Formula	Space group	System	Theory	Ionization potential [eV]
SiO2	-	(001)-oriented film, around 9 Å in thickness	HSEsol	9.4
rhombohedral Al2CS	R3m	(11-20) slab, d_slab = 5.1 Å	PBEsol	4.5
trigonal Cd2ZnSe2Te	P3m1	(11-20) slab, d_slab = 8.8 Å	PBE	5.6
SnPtSe4	P2/m	sheet, 2 layers	rVV10	5.6
hexagonal BN	P-6m2	nanosheet, 3 ML	r²SCAN	6.0
rock-salt PbSe	Fm-3m	(110) surface, 19.2 Å film	r²SCAN	4.4
monoclinic ZrO2	P21/c	(001) slab, d_slab = 7.8 Å	HSE06@PBE	8.4
tetragonal ordered Sn0.5Ge0.5O2	P-421m	(100) slab, d_slab = 7.0 Å	HSE06	9.2